Simulation summary

Task: estimate the DFT-HSE06 result for Li2Sn2Se3 [C2/m].
Answer: mean separation ⟨d⟩ between tin and its 5 closest neighbors 2.973 angstrom